RPBE on rescaled rev-vdW-DF2 geometries predicts that a single Cu-for-Co substitution 0.2 Å under the mixed Al–Co termination of CoAl(110) (remark: the same calculation in rev-vdW-DF2 missed its lab check on pure metals) has a formation energy of substitutional Cu on the Co site, referenced to solid Cu and ferromagnetic solid Co of -0.09 eV and an E_segr from a like site at 4.1 Å depth to this site (negative if exothermic) of -1.04 eV.
rev-vdW-DF2 gives a single W-for-Ti substitution 0.2 Å under the mixed Si–Ti termination of Ti5Si3(0001) (remark: this method missed its lab check on pure metals) a ΔE_sub (W from W(s), Ti to Ti(s)) of 0.99 eV and an E_segr from a like site at 5.1 Å depth to this site (negative if exothermic) of -0.04 eV.
r2SCAN+rVV10 on rescaled rev-vdW-DF2 geometries gives Ti in place of one Co atom 3.8 Å below the Si-terminated CoSi2(111) surface (remark: the same calculation in rev-vdW-DF2 missed its lab check on pure metals; the thin clean slab is slightly more stable with its upper planes slid; metastable, as the impurity lies lower away from the site) a formation energy of substitutional Ti on the Co site, referenced to solid Ti and ferromagnetic solid Co of 1.51 eV.
BEEF-vdW on rescaled rev-vdW-DF2 geometries gives the (100) face of copper with one gallium atom incorporated substitutionally in its first atomic layer (remark: the same calculation in rev-vdW-DF2 missed its lab check on pure metals) an energy change on replacing one copper atom with gallium drawn from gaseous GaH3 less 3/2 H2, the removed atom going to solid copper of -1.99 eV and an E_segr from a like site at 5.4 Å depth to this site (negative if exothermic) of -0.26 eV.
DFT (r2SCAN) gives Al substituting for Zr in amorphous Ni50Zr50 (mean of the per-site values) (remark: not checked against measurements; a learned potential made the glass; only 2 sites gave a value) a site-substitution energy against elemental bulk Al and Zr of -0.71 eV.
r2SCAN+rVV10 on rescaled rev-vdW-DF2 geometries gives In in place of one Al atom in the top plane of the Al-terminated Al3Ta(110) surface (remark: the same calculation in rev-vdW-DF2 missed its lab check on pure metals) an energy change on replacing one aluminum atom with indium drawn from gaseous InH3 less 3/2 H2, the removed atom going to solid aluminum of -1.95 eV and an E_segr from a like site at 5.3 Å depth to this site (negative if exothermic) of -0.98 eV.
rev-vdW-DF2 predicts that Zn in place of one Ni atom 2.1 Å below the Al/Ni-terminated NiAl(110) surface (remark: this method missed its lab check on pure metals) has a formation energy of substitutional Zn on the Ni site, referenced to solid Zn and ferromagnetic solid Ni of 1.27 eV and an E_segr from a like site at 4.2 Å depth to this site (negative if exothermic) of -0.26 eV.
BEEF-vdW on rescaled rev-vdW-DF2 geometries gives F substituting for one Ti atom 2.8 Å beneath the Si/Ti-terminated (131) surface of C54 TiSi2 (axis convention a < b < c, F relaxes away from the substitutional site) (remark: the same calculation in rev-vdW-DF2 missed its lab check on pure metals; a host atom moved far off its site) an energy to replace one titanium atom with fluorine, referred to gaseous HF less half a molecule of H2 and to solid titanium of 4.07 eV.
RPBE on rescaled rev-vdW-DF2 geometries gives Ti in place of one Si atom 1.9 Å below the Si-terminated PtSi(011) surface (axes b < a < c) (remark: the same calculation in rev-vdW-DF2 missed its lab check on pure metals) a ΔE_sub (Ti from Ti(s), Si to Si(s)) of 0.36 eV and an E_segr from a like site at 5.1 Å depth to this site (negative if exothermic) of 0.09 eV.
rev-vdW-DF2 gives one N atom filling a monovacancy 2.5 Å beneath the Mo(111) surface (N shifts off the site during geometry optimization) (remark: this method missed its lab check on pure metals; metastable, as a structure with a displaced host atom lies lower) an energy change on replacing one molybdenum atom with nitrogen drawn from gaseous NH3 less 3/2 H2, the removed atom going to solid molybdenum of 2.10 eV and an E_segr from a like site at 5.2 Å depth to this site (negative if exothermic) of -0.26 eV.
PBEsol on r2SCAN geometries gives Sb substituting for Ta in amorphous TaN (mean of the per-site values) (remark: not checked against measurements; a learned potential made the glass) a site-substitution energy against elemental bulk Sb and Ta of 4.12 eV.
RPBE on rescaled rev-vdW-DF2 geometries gives O in place of one Mo atom 2.3 Å below the Mo/Si-terminated tetragonal MoSi2(110) surface (O relaxes off the site) (remark: the same calculation in rev-vdW-DF2 missed its lab check on pure metals) a substitutional formation energy E_f (μ_O from gaseous H2O minus H2, μ_Mo from bulk solid Mo) of 3.97 eV and an E_segr from a like site at 4.6 Å depth to this site (negative if exothermic) of -0.29 eV.
r2SCAN+rVV10 on rescaled rev-vdW-DF2 geometries predicts that one nitrogen atom incorporated on the aluminum sublattice in the outermost plane of the aluminum-terminated (110) face of Al3Ti (N shifts off the site during geometry optimization) (remark: the same calculation in rev-vdW-DF2 missed its lab check on pure metals) has an energy change on replacing one aluminum atom with nitrogen drawn from gaseous NH3 less 3/2 H2, the removed atom going to solid aluminum of 1.36 eV and an E_segr from a like site at 5.4 Å depth to this site (negative if exothermic) of -0.23 eV.
r2SCAN+rVV10 on rescaled rev-vdW-DF2 geometries gives the (100) face of iridium with one indium atom incorporated substitutionally in its first atomic layer (remark: the same calculation in rev-vdW-DF2 missed its lab check on pure metals; the real surface reconstructs, unlike this one) an energy change on replacing one iridium atom with indium drawn from gaseous InH3 less 3/2 H2, the removed atom going to solid iridium of -3.80 eV and an E_segr from a like site at 3.8 Å depth to this site (negative if exothermic) of -2.17 eV.
r2SCAN+rVV10 on rescaled rev-vdW-DF2 geometries gives substitutional Ni at the Ir site 0.6 Å below the Si-terminated IrSi(011) surface (shortest axis b, longest axis c) (remark: the same calculation in rev-vdW-DF2 missed its lab check on pure metals) an E_sub (Ni replacing Ir, vs. solid Ir and FM solid Ni) of 0.11 eV and an E_segr from a like site at 3.5 Å depth to this site (negative if exothermic) of -0.01 eV.
r2SCAN+rVV10 on rescaled rev-vdW-DF2 geometries gives one Al atom filling a single Ni vacancy 3.3 Å beneath the Ni/Si-terminated (010) facet of NiSi (shortest axis b, longest axis c) (remark: the same calculation in rev-vdW-DF2 missed its lab check on pure metals) a formation energy of substitutional Al on the Ni site, referenced to solid Al and ferromagnetic solid Ni of 2.03 eV and an E_segr from a like site at 5.0 Å depth to this site (negative if exothermic) of -0.08 eV.
BEEF-vdW on rescaled rev-vdW-DF2 geometries predicts that Br in place of one Ru atom 4.2 Å below the Ru/Si-terminated CsCl-type RuSi(110) surface (remark: the same calculation in rev-vdW-DF2 missed its lab check on pure metals) has an energy to replace one ruthenium atom with bromine, referred to gaseous HBr less half a molecule of H2 and to solid ruthenium of 7.05 eV.
BEEF-vdW on rescaled rev-vdW-DF2 geometries predicts that one Sn atom replacing one Si atom 4.1 Å under the Si-terminated (10-12) face of NbSi2 (remark: the same calculation in rev-vdW-DF2 missed its lab check on pure metals) has a substitution energy referenced to solid α-Sn and solid Si of 1.65 eV.
RPBE on rescaled rev-vdW-DF2 geometries predicts that Ni in place of one Al atom 4.7 Å below the Al-terminated θ-CuAl2(001) surface (remark: the same calculation in rev-vdW-DF2 missed its lab check on pure metals) has an E_sub (Ni replacing Al, vs. solid Al and FM solid Ni) of -0.07 eV.
RPBE on rescaled rev-vdW-DF2 geometries predicts that one Zn atom filling a single Al vacancy 4.9 Å beneath the Al/Sc-terminated (111) facet of Al3Sc (remark: the same calculation in rev-vdW-DF2 missed its lab check on pure metals) has a ΔE_sub (Zn from Zn(s), Al to Al(s)) of 0.15 eV.
BEEF-vdW on rescaled rev-vdW-DF2 geometries predicts that substitutional Br at the Mo site 4.1 Å below the Si-terminated Mo3Si(110) surface (remark: the same calculation in rev-vdW-DF2 missed its lab check on pure metals) has an energy to replace one molybdenum atom with bromine, referred to gaseous HBr less half a molecule of H2 and to solid molybdenum of 4.95 eV.
BEEF-vdW on rescaled rev-vdW-DF2 geometries predicts that a single H-for-Ir substitution 4.4 Å under the mixed Al–Ir termination of IrAl(110) (H sits at the side of the vacancy, whose formation is included) (remark: the same calculation in rev-vdW-DF2 missed its lab check on pure metals) has a substitution energy (H taken from gaseous ½ H2, Ir returned to solid Ir) of 2.20 eV.
r2SCAN+rVV10 on rescaled rev-vdW-DF2 geometries gives Ta in place of one Rh atom 0.2 Å below the Al/Rh-terminated RhAl(110) surface (remark: the same calculation in rev-vdW-DF2 missed its lab check on pure metals) a ΔE_sub (Ta from Ta(s), Rh to Rh(s)) of 2.94 eV and an E_segr from a like site at 4.3 Å depth to this site (negative if exothermic) of -0.87 eV.
RPBE on rescaled rev-vdW-DF2 geometries predicts that Si substituting for one Ta atom at a depth of 3.3 Å in Si-terminated TaSi2(10-12) (remark: the same calculation in rev-vdW-DF2 missed its lab check on pure metals; metastable, as a structure with a displaced host atom lies lower) has a ΔE_sub (Si from Si(s), Ta to Ta(s)) of 3.44 eV and an E_segr from a like site at 4.2 Å depth to this site (negative if exothermic) of -0.46 eV.
rev-vdW-DF2 gives substitutional Cl on the Ni site 4.4 Å below the Ni-terminated δ-Ni2Si(100) surface (shortest axis b, longest axis c) (remark: this method missed its lab check on pure metals; the clean slab may be magnetic; metastable, as a structure with a displaced host atom lies lower) a substitution energy with Cl referenced to HCl(g) − ½ H2(g) and Ni to ferromagnetic bulk Ni of 4.80 eV.
PBEsol on r2SCAN geometries gives Al substituting for W in amorphous W2N (mean of the per-site values) (remark: not checked against measurements; a learned potential made the glass) a site-substitution energy against elemental bulk Al and W of -0.52 eV.
r2SCAN+rVV10 on rescaled rev-vdW-DF2 geometries predicts that Zn in place of one Pd atom 3.9 Å below the Pd(100) surface (remark: the same calculation in rev-vdW-DF2 missed its lab check on pure metals) has a ΔE_sub (Zn from Zn(s), Pd to Pd(s)) of -1.58 eV.
RPBE on rescaled rev-vdW-DF2 geometries predicts that one Ge atom filling a monovacancy 5.2 Å beneath the Rh(110) surface (remark: the same calculation in rev-vdW-DF2 missed its lab check on pure metals) has a ΔE_sub (Ge from Ge(s), Rh to Rh(s)) of -0.75 eV.
rev-vdW-DF2 gives Mg in place of one Rh atom 3.3 Å below the Si-terminated MnP-type RhSi(011) surface (axes b < a < c) (remark: this method missed its lab check on pure metals) a ΔE_sub (Mg from Mg(s), Rh to Rh(s)) of 1.65 eV.
RPBE on rescaled rev-vdW-DF2 geometries gives Si in place of one Co atom in the top plane of the ferromagnetic Co(0001) surface (remark: the same calculation in rev-vdW-DF2 missed its lab check on pure metals) a formation energy of substitutional Si on the Co site, referenced to solid Si and ferromagnetic solid Co of -1.29 eV and an E_segr from a like site at 4.0 Å depth to this site (negative if exothermic) of -0.45 eV.
rev-vdW-DF2 predicts that substitutional F at the Zr site 4.3 Å below the Si-terminated ZrSi2(021) surface (axes c < a < b, F relaxes off the site) (remark: this method missed its lab check on pure metals) has an energy to replace one zirconium atom with fluorine, referred to gaseous HF less half a molecule of H2 and to solid zirconium of 4.82 eV and an E_segr from a like site at 4.6 Å depth to this site (negative if exothermic) of 0.30 eV.
rev-vdW-DF2 predicts that one antimony atom incorporated on the silicon sublattice in the outermost plane of the silicon-terminated (111) face of NiSi2 (remark: this method missed its lab check on pure metals) has an energy change on replacing one silicon atom with antimony drawn from gaseous SbH3 less 3/2 H2, the removed atom going to solid silicon of -1.84 eV and an E_segr from a like site at 4.6 Å depth to this site (negative if exothermic) of -2.13 eV.